Computed values

When a surface Ag atom (bonded to 9 Ag, and to Zn of the adsorbate; level with the adsorbate-free surface's top heavy atom; one of 3 alike) beside the adsorbed product of the step ZnEt2 → ZnEt* + Et* on bare Ag(111) (coverage 0.87 per nm²) is calculated with RPBE ΔSCF on r2SCAN+rVV10 geometries (remark: its lab check passed, but had no case like this; the product may have lower forms), the core-level Ag 3d5/2 binding energy (from the Fermi level, calibrated to one measured line) is 368.31 eV and the core-level Ag 3d5/2 binding-energy shift (relative to the substrate's own line) is 0.00 eV.